DFT results

aqueous Si-Cl hydrolysis on post-halogen-etch Si (Si(SiH$_3$)$_3$-Cl cluster) with H$_3$O⁺ as the acid, 3 additional explicit H₂O, etchant at 1 mol L⁻¹, associative reaction path / LC-ωPBE-D3(BJ)/SMD//B3LYP-D4 (remark: this method missed its lab check; probably too high, as the hydronium must stay beside the bond) / Gibbs free energy of the reactant complex relative to the separated reactants at 25 °C 30.8 kJ mol⁻¹ / relative Gibbs energy of the intermediate adduct (25 °C, separated reactants taken as zero) 65.4 kJ mol⁻¹ / Gibbs free energy ΔG at 25 °C of the second transition state, in which the Si–Cl bond breaks and H is transferred, referenced to infinitely separated reactants 81.1 kJ mol⁻¹ / ΔG(separated reactants → product complex) at 25 °C 63.8 kJ mol⁻¹
gas-phase dissociation nPrSH⁻ (in loosely held pieces) → nPr⁻ + SH, parent molecule: 1-propanethiol / ωB97M-V//ωB97X-D3(BJ) (remark: not checked against measurements; the ion is at best metastable) / dissociation energy D_0 2.56 eV
the reaction Ir(cyclo[CH2CHCHCHCHCH])* → Ir* + cyclo[CH2CHCHCHCHCH]* on Ir(111) / harmonic transition-state theory on optB88-vdW//rev-vdW-DF2 (remark: the same calculation in rev-vdW-DF2 missed its lab check on barriers) / log10 of the forward rate coefficient in s⁻¹ at 200 °C 3.5 / log10 of the forward rate coefficient in s⁻¹ at 300 °C 4.8 / log10 of the forward rate coefficient in s⁻¹ at 400 °C 5.7 / 300 °C reverse rate constant per site at unit coverages, log10(k/s⁻¹) 7.5
substrate-free Hf$_{0.5}$Zr$_{0.5}$O$_2$ film with a thickness of 5 cation layers, cut parallel to the (111) plane of the polar Pca21 crystal, P ∥ c, alternating Hf/Zr planes, 1×2 cell, 3 adsorbed F⁻ (+ face) and 3 O → F (− face) per 91 Å² / r2SCAN+rVV10 (remark: not checked against measurements) / mean cation–O bond length for 4-coordinate O on the negatively polarized surface 2.18 angstrom / ⟨q$_{Bader}$⟩ of O bound to 4 cations at the P− face -1.34 e
bare TiN(100) slab, MoCl5 adsorbed on a full inhibitor layer of butanal (bound by butanal → C4H7O* + ½ H2; 5.6 per nm²), surface cell area 1.78 nm² / rev-vdW-DF2//r2SCAN+rVV10 (remark: not checked against measurements; the adsorbed precursor is ionized, so this holds only at about one per cell) / molecular adsorption energy (negative if bound) -1.06 eV
HfF$_4$(100), reaction HfCl2* + F* + SiCl4(g) → HfCl3* + SiFCl3(g) at a top Hf atom (originally bonded to 6 F), 1.52 nm² supercell / HSE06-D3(BJ)//r2SCAN+rVV10 (remark: not checked against measurements; a state may be metastable) / ligand-uptake reaction energy 0.06 eV
In (I4/mmm), cleavage on the (100) plane, body-centred tetragonal structure, cut between atomic planes 1.61 Å apart / RPBE on rescaled r2SCAN geometries (remark: not checked against measurements; in r2SCAN the structure is unstable, or nearly so, even before it's strained) / Griffith work of fracture after relaxation in a 1×1 in-plane cell (both fracture surfaces together) 0.508 J/m^2 / ideal work of separation W$_{sep}$ to create two unrelaxed surfaces 0.528 J/m^2 / critical stress σ$_c$ for rigid cleavage, estimated at the r²SCAN peak-stress opening 3.16 GPa
low-density a-InGaZnO$_4$ (ρ = 5.24 g/cm³), O atom (neighbours Zn at 1.87 Å (which has 3 O), Zn at 1.98 Å (4 O), Zn at 2.08 Å (4 O), In at 2.20 Å (3 O); 2.55 Å from the defect) at an O vacancy (charge 0; the missing O was bonded to 3 In and 1 Zn; nearest metals In at 1.5 Å, In at 2.0 Å, Zn at 2.8 Å, In at 2.8 Å and In at 3.3 Å) / HSE06 ΔSCF on r2SCAN geometries (remark: not checked against measurements; a learned potential made the glass) / O 1s XPS binding energy shift vs. the mean over O atoms in the defect-free film 0.00 eV
MoO2Cl2 adsorbed on hydroxylated wurtzite ZnO(0001), with 5.6 bridging OH per nm², coverage 0.92 per nm², intact / HSE06-D3//r2SCAN+rVV10 (remark: not checked against measurements; partly dissociated, with a bond stretched by over 18%; the slab has an unscreened polarization field; a bond of the surface opens) / binding energy to the surface (negative if bound) -3.92 eV
clean Si0.75Ge0.25(001)-2×1, band of the antisymmetric deformation of SiH3 bonded to Si (2 modes per cell) at the reacting site after the step SiH4(g) → SiH3* + H* (at the two atoms of one dimer (bare Si and bare Si)), 2.4 nm² cell / DFT (PBEsol) (remark: not checked against measurements; the product may have lower forms; rough, from few k-points) / in-plane IR intensity per cell (x + y) 110 km/mol
amorphous In-Ga-Zn oxide (In:Ga:Zn = 1:1:4), O atom (bonded to 1 In and 2 Zn; 3.59 Å from the defect) at interstitial H (charge +1; as a hydroxyl; nearest metals Ga at 2.4 Å, Zn at 2.6 Å, In at 2.6 Å, Ga at 3.1 Å and Ga at 3.5 Å) / r2SCAN meta-GGA (remark: such values missed their lab check; a learned potential made the glass) / ¹⁷O quadrupole coupling C_Q (eQV_zz/h) 4.48 MHz / η$_Q$ 0.83
gaseous SiH(OEt)3, name: triethoxysilane / binary-encounter-Bethe (BEB) theory on Hartree-Fock orbitals with an ωB97M-V threshold (remark: not checked against measurements) / total ionization cross section at an incident electron energy of 100 eV 22.7 Å² / total ionization cross section at an incident electron energy of 200 eV 18.5 Å² / total ionization cross section at an incident electron energy of 500 eV 11.1 Å² / total ionization cross section at an incident electron energy of 1000 eV 6.78 Å²